| Compound | System | Functional | Remark | Result |
|---|---|---|---|---|
| hydroxylated monoclinic ZrO2 (-111) facet with 4.5 μ-OH groups per nm² | Cl atom (bonded to Al, and to Zr of the surface; accepting an H bond from O) of intact adsorbed AlMe2Cl, at a coverage of 0.75/nm² | PBEsol ΔSCF on r²SCAN+rVV10 geometries | its lab check passed, but had no case like this; partly dissociated, with a bond stretched by over 18%; a bond of the surface opens | binding energy E_b of the chlorine 2p3/2 level with respect to the vacuum level of the surface without adsorbates (calibrated to one measured line) 202.78 eV |
| amorphous ternary oxide containing gallium and zinc in a mole ratio of 1 to 5 | Ga atom (bonded to 4 O; 3.57 Å from the defect) at an O vacancy (charge 0; the missing O was bonded to 4 Zn; nearest metals Zn at 1.5 Å, Zn at 1.7 Å, Zn at 2.4 Å, Zn at 2.9 Å and Zn at 3.0 Å) | DFT (r2SCAN) | such values missed their lab check; a learned potential made the glass; includes a lasting rearrangement of the glass; the sign means little, as η is near 1 | ⁷¹Ga NMR quadrupolar coupling parameter C_Q 14.9 MHz; quadrupolar asymmetry parameter η_Q 0.99 |